Compound & Symmetry & System & Method & Result \\
\hline
NbIr8 & I4/mmm & neutral Nb-on-Ir antisite (next to 11 Ir and 1 Nb), 27-atom cell & HSE06 hybrid DFT & average DOS within approximately ±0.4 eV of the Fermi level 0.691 states/eV per atom \\
AlMo₂TiC₂ & #194 & vanadium dopant on a Mo site, doped with 25% vanadium & DFT-LDA & average DOS within approximately ±0.4 eV of the Fermi level 0.455 states/eV per atom \\
AlCo₂U₂ & #127 & - & DFT-LDA & average DOS within approximately ±0.4 eV of the Fermi level 2.127 states/eV per atom \\
AuCrSe₄ & #10 & - & DFT (PBEsol) & average DOS within approximately ±0.4 eV of the Fermi level 0.249 states/eV per atom; largest local magnetic moment (spin contribution) 2.683 Bohr magnetons \\